[r2SCAN] Hf4GeN2 (No. 63): formation energy per atom = -1.33 eV/atom
[r2SCAN] NbRa2F8 (No. 8): formation energy per atom = -3.75 eV/atom
[r2SCAN] Pd2HfSi2 (No. 139): formation energy per atom = -0.71 eV/atom
[r2SCAN+rVV10] lithium metaarsenite (LiAsO2) (No. 14): formation energy per atom = -1.77 eV/atom
[r2SCAN] In3CuCa3Ge2 (No. 189): formation energy per atom = -0.56 eV/atom
[r2SCAN+rVV10] PdTe2 (Pnma): formation energy per atom = -0.33 eV/atom; vs observed: PdTe2 (P-3m1): formation enthalpy = -75.75 kJ/mol (298.15 K, solution calorimetry)
[r2SCAN] AuAgHf (No. 107): formation energy per atom = -0.31 eV/atom
[r2SCAN] Rh3CrS4 (No. 215): formation energy per atom = -0.49 eV/atom
[r2SCAN] Gd3Si2O6Cl5 (C2/m): formation energy per atom = -3.05 eV/atom
[r2SCAN] PtAg2Zn6 (C2/c): formation energy per atom = -0.16 eV/atom
[r2SCAN+rVV10] Ta3SeI4Br3 (No. 156): formation energy per atom = -0.81 eV/atom
[r2SCAN] Pd2NiY6 (No. 14): formation energy per atom = -0.46 eV/atom
[r2SCAN] DyLi2SbS4 (No. 10): formation energy per atom = -1.43 eV/atom
[r2SCAN+rVV10] La5AsP4 (Immm): formation energy per atom = -1.82 eV/atom
[r2SCAN] Au6CaSr5 (No. 71): formation energy per atom = -0.76 eV/atom
[r2SCAN+rVV10] C12H28N6NiO6 (P-1): formation energy per atom = -0.26 eV/atom
[r2SCAN] Mn5Si (No. 12): formation energy per atom = -0.13 eV/atom
[r2SCAN] NdAuSn (P63mc): formation energy per atom = -0.93 eV/atom
[r2SCAN] Al4Ru (No. 8): formation energy per atom = -0.44 eV/atom
[r2SCAN] KTaSiS5 (P-1): formation energy per atom = -1.13 eV/atom
[r2SCAN+U] ZnFe3O13P3 (No. 11): formation energy per atom = -2.12 eV/atom
[r2SCAN+rVV10] LaMnInTe3 (Cmcm): formation energy per atom = -0.97 eV/atom
[r2SCAN] SnThS (No. 129): formation energy per atom = -1.51 eV/atom
[r2SCAN] Rh3NiCa2Si4 (No. 115): formation energy per atom = -0.84 eV/atom
[r2SCAN+rVV10] Dy3CeRb4S8 (No. 166): formation energy per atom = -2.16 eV/atom
[r2SCAN+rVV10] PaCsCl5 (No. 15): formation energy per atom = -2.32 eV/atom
[r2SCAN] CuNi9Hf2 (No. 123): formation energy per atom = -0.28 eV/atom
[r2SCAN] NaAsTeO5 (No. 2): formation energy per atom = -1.44 eV/atom
[r2SCAN] PuCa3Li2O6 (No. 12): formation energy per atom = -2.94 eV/atom
[r2SCAN+U] RbCeHg2I8 (P-1): formation energy per atom = -1.01 eV/atom
[r2SCAN] ZnBa4 (No. 139): formation energy per atom = -0.08 eV/atom
[r2SCAN] CuTi2O10P2 (No. 14): formation energy per atom = -2.58 eV/atom